Within r2SCAN+rVV10, orthorhombic GeNb3Te6 (Pnma, No. 62) is found to have a formation energy of -0.6 eV/atom. Within HSE06+D3, tetragonal CuHg2GaSe4 (I-42m, No. 121) is found to have a formation energy of -0.4 eV/atom. Within r2SCAN+rVV10, hexagonal ZrTi2 (P6/mmm, No. 191) (spin-unpolarized) is found to have a formation energy of 0.0 eV/atom. tetragonal BeCdSi2As4 (I-4, No. 82) was studied in DFT (r2SCAN), where its formation energy equals -0.2 eV/atom. tetragonal Sc2Ni3P4 (P-4m2, No. 115) was studied in DFT (r2SCAN), where its formation energy equals -1.0 eV/atom. tetragonal BaMg2In2 (I4/mmm, No. 139) was studied in r2SCAN+rVV10, where its formation energy equals -0.4 eV/atom. orthorhombic La7BiTa8O8N16 (Fmm2, No. 42) was studied in hybrid DFT (HSE06), where its formation energy equals -1.9 eV/atom. SrCaYBiO6 (P-1) was studied in HSEsol, where its formation energy equals -2.6 eV/atom.